Calculated properties

- B4Co(010) surface (space group Pnnm), 10.6-Å-thick slab: revPBE N(E) within ~0.2 eV of EF 0.390 states/eV per atom
- In, thin film exposing the (001) face, ca. 13 Å thick, outermost indium exchanged for tin: rSCAN N(E) within ~0.2 eV of EF 0.338 states/eV per atom